First-principles data

compound & space group & system & functional & remark & result \\
\hline
clean m-ZrO2(-111) & - & F atom (bonded to C, and to Zr of the surface) of intact adsorbed CF4, adsorbed at an areal density of 0.75/nm² & r2SCAN+rVV10 & - & F–C bond length 1.34 angstrom; adsorbate–surface F–Zr bond length 2.67 angstrom; height z (z = 0 at the top heavy atom of the adsorbate-free surface) 1.4 angstrom \\
a single B adatom on Cu(110) & - & - & GGA-PBEsol & not checked against measurements; the adatom is metastable, as it's lower once it enters or rearranges the surface & atomic adsorption energy with respect to the isolated atom (negative means binding) -5.691 eV \\
interstitial H near the interface of pseudomorphic Al0.25Ga0.75As on GaAs(001) & - & 0.1 Å into the GaAs from interface 1, bonded to 1 As + 1 Ga at charge +1, bonded to 1 Ga at charge -1 & HISS & one site in one model; the same calculation in HSE06 missed its lab check & effective correlation energy U (negative for negative-U behavior), charge state 0 -0.78 eV \\
Ni2Si & Pnma & Sb on Si's site & PBEsol on r2SCAN geometries & not checked against measurements & dissolution energy of Sb with elemental bulk Sb and Si as reference states 2.20 eV \\
alpha-Al2O3 & R-3c, No. 167 & O-site Te, N↑ − N↓ equivalent to 1 μB at q = +3 and 0 μB at q = +2, higher-lying local minimum at q = +3 & r²SCAN & one charge is never the lowest (negative U); such energies were too low in their lab check & Eem^vert (e⁻ capture, initial q = +3) 4.39 eV; E_abs for electron photoemission to the conduction band from q = +2 (vertical) 6.86 eV; Eem for hole capture at q = +2 (vertical, if radiative) 0.29 eV; vertical photoionization energy for hole emission from charge state +3 2.76 eV \\
F-43m ZnSe host with chlorine incorporated at 1.56% of the selenium lattice positions (3.4×10²⁰ cm⁻³) & - & neutral dopants in a periodic supercell, undoped r2SCAN lattice parameters, without SOC & TASK on r2SCAN geometries & the same calculation in HSE06 missed its lab check & calculated band-gap change ΔEg for jellium electron doping of the pure host to the same carrier concentration -0.018 eV; blue shift of the absorption edge of the undoped host at the same electron concentration in jellium 0.831 eV; electron effective mass from the plasma frequency (undoped host in jellium, same n) 0.320 m0; unscreened ωp of the jellium-compensated pristine host at equal electron concentration 1.22 eV \\
cubic Ni3Si & Pm-3m, No. 221 & Ar interstitial migration, stable configuration: substitutional Ar on the Si sublattice plus the ejected Si atom & r2SCAN+rVV10 on rescaled r2SCAN geometries & not checked against measurements; the lowest interstitial has a host atom off its site, which may take a high barrier to reach; in the undisturbed crystal it would dissolve less, bind to vacancies more strongly and perhaps move faster; the small cell strains the interstitial, raising its energy; the small cell strains the saddle, raising its energy; reaching this path from the most stable site may cost more & migration barrier for 3D diffusion without ZPE correction 0.72 eV; activation energy for three-dimensional migration including r2SCAN zero-point energy 0.71 eV \\
amorphous In-Zn oxide (In:Zn = 2:1) & - & O atom (of a hydroxyl; neighbours In at 2.11 Å (which has 5 O), In at 2.28 Å (6 O); H at 0.994 Å; 0.99 Å from the defect) at interstitial H (charge +1; as a hydroxyl; nearest metals Zn at 2.5 Å, In at 2.6 Å, In at 2.6 Å, Zn at 2.7 Å and In at 2.8 Å) & LAK ΔSCF on r2SCAN geometries & a learned potential made the glass; without the cell's charged background, about 0.2 eV higher per unit of positive charge & O 1s BE shift vs. mean O BE of the defect-free film 1.33 eV \\
a-Sn-Zn-O (Sn:Zn = 1:2) containing an H_i defect & - & structure 5, 154 atoms per cell & HSE06 (relaxed in HSE06) + transition-state theory with r2SCAN prefactors & a learned potential made the glass; the activation energy is too high, to judge by measurements on In-Ga-Zn oxides & Arrhenius Ea of defect diffusivity D, charge +1, 100–400 °C 1.05 eV; log₁₀(D₀ / cm² s⁻¹) for charge state +1, 100–400 °C -1.4 \\
clean m-HfO2(001) & - & surface Hf atom (bonded to 4 O, and to O and F of the adsorbate; 0.8 Å below the adsorbate-free surface's top heavy atom) beside intact adsorbed hexafluoroacetylacetone (enol), adsorbed at an areal density of 0.95/nm² & r2SCAN on r2SCAN+rVV10 geometries & the surface is metastable, as it has a lower form; at best metastable, as a reacted form is lower; a bond of the surface opens & ground-state Bader charge of Hf 2.59 e; atoms-in-molecules (AIM) charge on Hf with the core vacancy present and its charge counted 2.74 e \\
diamond(111), with one H on each top C atom, after replacing 4.6 H per nm² by Cl & - & 0.88 nm² cell & r2SCAN+rVV10 & from a provisional projection & average Cl–C ICOHP of added Cl bonded to 1 C -6.94 eV; average covalent bond order ICOBI between Cl and C for newly added Cl bonded to 1 C 0.89 \\
rock salt-type GaN:Ca,Nb (8.33% Ca, 4.17% Nb, relative to all cations) & - & no applied stress, one SQS realization with cell contents Ga42Ca4Nb2N48 & r2SCAN+rVV10 & - & cell volume normalized per cation site 19.74 Å³ \\
a-InGaZnO (In:Ga:Zn = 3:1:1) & - & O atom (neighbours In at 2.04 Å (which has 4 O), In at 2.12 Å (5 O), In at 2.15 Å (5 O); 2.58 Å from the defect) at an O vacancy (charge +2; the missing O was bonded to 3 In; nearest metals In at 2.4 Å, In at 2.5 Å, In at 3.0 Å, Zn at 3.1 Å and In at 3.2 Å) & r²SCAN & not checked against measurements; a learned potential made the glass; without the cell's charged background, about 0.2 eV higher per unit of positive charge; with the core hole its sign may differ & initial-state oxygen 1s core-electron binding energy minus its mean value in the film without defects 0.39 eV; ΔEB(O 1s, initial state) with respect to the same site in the defect-free cell 0.62 eV \\
bixbyite In2O3 & Ia-3, No. 206 & In-site Be, charge 0, spin 1/2, on the In site with 6 O at a mean 2.19 Å, about C1 symmetry, nucleus: In with 6 O at 2.13 to 2.28 Å, 4.75 Å from the atom with the most spin & HSE & a lower, rearranged state exists; the isotropic part lacks core polarization & indium-115 isotropic HFC constant -39.3 MHz; ¹¹⁵In dipolar hyperfine coupling T (A∥ = A_iso + 2T) 1.72 MHz \\
ZB GaAs & - & Ga-site Zn paired with Ga-site Si, charge 0, atom: Si with 4 As at 2.37 to 2.40 Å, part of the defect & r²SCAN & - & ground-state Bader charge of Si 1.17 e \\
polar orthorhombic (Pca21) ZrO2 with Ho on 12.5% of the cation sites and compensating vacancies on 3.12% of the O sites & - & at zero stress, single quasirandom Zr28Ho4O62 supercell without domain walls, tensor axes: 1 long axis, 3 along P (P = 0 in fluorite) & HSE & not checked against measurements; a more distorted form of the stress-free polar phase is lower & piezoelectric tensor element e33 -0.78 C/m2; piezoelectric tensor element e31 -0.77 C/m2; piezoelectric tensor element e32 -1.12 C/m2; piezoelectric tensor element e15 -0.05 C/m2; piezoelectric tensor element e24 0.69 C/m2 \\